{"compound": "gallium(III) nitride (GaN)", "system": "manganese atom occupying a gallium lattice site (MnGa), charge +1, spin 3/2, about Cs symmetry, nucleus: Ga with 4 N at 1.93 to 2.00 Å, 3.16 Å from the atom with the most spin, mean of 2 alike", "method": "HSE06", "remark": "the isotropic part lacks core polarization", "gallium-69 contact hyperfine constant [MHz]": 13.7, "⁶⁹Ga anisotropic hyperfine parameter b (A∥ = a + 2b) [MHz]": 0.76}